formula; space group; method; result; experiment
Cd₂Li₄P₂Se; P3̄m1, No. 164; r²SCAN; "mass density 3.87 g/cc; energy above the lowest-energy combination of other phases 34 meV/atom; cohesion energy 2.80 eV per atom"; -
SiO2; R-3; r²SCAN; "mass density 1.94 g/cc; cohesion energy 6.46 eV per atom"; "SiO2 (amorphous, fused quartz): density = 2200 kg/m³, or 2.2 g/cm³ (298 K); SiO2 (phase not stated): cohesive energy = 1864.9 kJ/mol (enthalpy of atomisation at 298 K)"
Ge₂Si; Imma, No. 74; r²SCAN; "mass density 4.40 g/cc; energy above the lowest-energy combination of other phases 9 meV/atom; cohesion energy 4.13 eV per atom"; -
TaTi₂ScZn₂O₁₀; Pbcm, No. 57; r²SCAN; "mass density 5.27 g/cc; energy above the lowest-energy combination of other phases 42 meV/atom; cohesion energy 6.22 eV per atom"; -
Ga₁₆Ni₇TeS₃₂; C2/m, No. 12; r²SCAN+rVV10; "mass density 4.00 g/cc; cohesion energy 3.96 eV per atom"; -
Ni₂Sc₃Si₂I; P6₃/mmc, No. 194; r²SCAN; "mass density 4.84 g/cc; energy above the lowest-energy combination of other phases 53 meV/atom; cohesion energy 4.90 eV per atom; density of states at the Fermi level 0.41 per eV per atom"; -
Ca5Al6V4O24; I4122; r²SCAN; "mass density 3.55 g/cc; energy above the lowest-energy combination of other phases 23 meV/atom; cohesion energy 6.17 eV per atom"; -
ZnCaSrLiPN₄; P2₁, No. 4; r²SCAN; "mass density 3.98 g/cc; energy above the lowest-energy combination of other phases 85 meV/atom; cohesion energy 4.16 eV per atom"; -